First-principles data

| Formula | Space group | System | Theory | Remark | Result | expt. |
|---|---|---|---|---|---|---|
| Sr11Cu12MgSc12Se36 | Imm2 | - | HSE06 | - | calculated band gap 1.5 eV | - |
| Y4CN | Imma | - | r²SCAN | 84% if the elements aren't told apart | share of the equilibrium shape on its main form of face 57 % | - |
| Pt3Sn2OsTe6 | P-3m1 | (0001) surface plane | RPBE | - | adsorption energy of O by RPBE 1.873 eV; adsorption energy of OOH by RPBE 3.68 eV; adsorption energy of O less that of OOH by RPBE -1.81 eV | - |
| Na5TbMo4O16 | I41/a | - | r²SCAN | 4f moments left out | net magnetic moment 0.0 μB per atom | - |
| Hf3Cu4Si4 | Immm | (015) surface plane | r²SCAN | - | work function 4.3 eV | - |
| Si2Te | Cmcm | - | r2SCAN+rVV10 | - | shear modulus 22 GPa; Young's modulus 55 GPa | - |
| In2SeS2 | I41md | - | r²SCAN | - | shear modulus 12 GPa; Young's modulus 30 GPa | - |
| NaTl3Se4 | P4/mcc | - | r²SCAN | - | density 7.09 g/cm³; energy above competing phases 13 meV/atom; cohesive energy 2.70 eV/atom | - |
| Cu5Au4Al | P-1 | - | r²SCAN | - | shear modulus 36 GPa; Young's modulus 99 GPa | - |
| PdPt31S32 | Immm | (010) surface | r²SCAN | - | surface energy 1.1 J/m² | - |
| InAlP2 | P-4m2 | - | evGW0 | - | calculated band gap 2.5 eV | Al0.5In0.5P (alloy, F-43m): smallest direct gap 2.61 eV (film, 6e+17 carriers per cm³, p-type cladding layer in laser structure, photoreflectance) |
| Pd6Au2Al | P42/mnm | - | r²SCAN | - | volume 15 Å³ per atom | - |
| ErTl7 | P4/mmm | (001) surface plane | r²SCAN | - | adsorption energy of whole NH3 in r2SCAN -0.16 eV | - |
| Mg2Ga2O5 | R3m | - | r²SCAN | - | net magnetic moment 0.0 μB per atom | - |
| Sc7Pt2S2 | Imm2 | (010) surface | r²SCAN | - | surface energy 1.1 J/m² | - |
| BaSn3S4 | Pm | - | an optimally tuned hybrid (PBE-based) | - | tuned share of exact exchange at short range 30.7 %; spread of the Wannier function that it's tuned on 2.60 Å² | - |
| HoY3Fe4Ge8O28 | P1 | - | PBEsol | - | formation energy -2.1 eV per atom | - |
| NaAlH4 | I41/a | (001) surface | r2SCAN+rVV10 | - | semilocal electron affinity 1.62 eV; semilocal ionisation energy 6.74 eV | - |
| AgZnGaSe3 | I-42d | (110) surface | r2SCAN+rVV10 | - | semilocal ionisation energy 5.69 eV; semilocal electron affinity 4.64 eV | - |
| ScTi2N3 | Immm | dilute Ga solute | r²SCAN | - | heat of solution of Ga 1.31 eV; heat of solution of Ga at saturation 1.58 eV; change of volume by one atom of Ga 0.8 Å³ | - |
| CsCl-type ScAu | - | (110) surface plane | r²SCAN | - | surface energy 1.2 J/m² | - |
| Nb4GaB | Cmcm | - | r²SCAN | - | density 8.21 g/cm³; energy above competing phases 113 meV/atom; cohesive energy 6.16 eV/atom; states at Fermi level 0.51 per eV per atom | - |
| Zr2TiN3 | P-3m1 | - | r²SCAN | - | density 6.72 g/cm³; energy above competing phases 54 meV/atom; cohesive energy 6.97 eV/atom; states at Fermi level 0.34 per eV per atom | - |
| ZnSnBi2 | I-42d | (101) surface plane | r²SCAN | on the first side of (101), C next to Sn, H to Bi and Sn | barrier to splitting adsorbed CH4 in r2SCAN 2.04 eV; barrier to splitting gaseous CH4 in r2SCAN 1.955 eV; energy of CH4's fragments side by side in r2SCAN 1.27 eV; transition-state energy for splitting CH4 in r2SCAN 1.96 eV | - |
| Ta2Mo3Si | P63/mmc | (11-20) surface plane | r2SCAN+rVV10 | - | work function 3.8 eV | - |
| AuGeAs | C2 | (100) surface | the study of adsorption in HSE06+D4 (starting from r2SCAN+rVV10's structures) | - | adsorption energy of O by HSE06+D4 1.26 eV; adsorption energy of S by HSE06+D4 -0.11 eV; adsorption energy of O less that of S by HSE06+D4 1.365 eV | - |
| ordered Mg0.5Hg0.5SiP2 | I-4 | (101) surface plane | r²SCAN | - | surface energy 0.8 J/m² | - |
| Co2Si | P-62m | (11-21) surface, slab: large | RPBE | - | adsorption energy of O by RPBE -0.317 eV | - |
| Pt3Sb2 | Ibam | - | r²SCAN | - | calculated band gap 0.0 eV | - |
| Bi2GeO5 | Cmc21 | - | r²SCAN | - | depth of the self-trapped hole's level 1.16 eV; hole self-trapping energy 0.38 eV | - |
| YPt5Si3 | Cmcm | - | r²SCAN | - | net magnetic moment 0.0 μB per atom | - |
| ordered CdSiAs0.5P1.5 | P-4 | - | r2SCAN+rVV10 | - | bulk modulus 81 GPa | - |